Computed values

[vdW-DF-cx] Cd₂I₃Cl (space group R3̄m, rhombohedral) (remark: without LO-TO splitting): maximum zone-center phonon frequency (no LO-TO splitting) = 181 1/cm
[Stillinger-Weber (force field)] Cd₃S₂Te (space group P3m1, trigonal) (remark: without LO-TO splitting): maximum zone-center phonon frequency (no LO-TO splitting) = 362 1/cm